crystal, symmetry, system, functional, result
At3 Cs1 Ge1, No. 160, -, hybrid DFT (HSE06), calculated minimum direct band gap 0.85 eV; calculated SOC-corrected band gap 0.32 eV; calculated smallest direct gap including spin–orbit coupling (SOC) 0.33 eV
Al1 Fe2 Pt8, No. 12, -, DFT (r2SCAN), total magnetic moment per atom 0.77 Bohr magnetons per atom
YHfCu2Sn2, P-3m1, 119Sn Mössbauer spectrum, DFT (r2SCAN), Sn Mössbauer isomer shift with respect to CaSnO3 or SnO2 1.61 mm/s; quadrupole splitting (QS) at the Sn site -0.23 mm/s; Vzz at the Sn nucleus 2.72 ×10²¹ V/m²; EFG asymmetry parameter η at the Sn site 0.00
F7 Sc1 V1, No. 63, -, r2SCAN+U, convex hull distance ΔE_hull 0.0 meV per atom; ρ 3.32 g/cc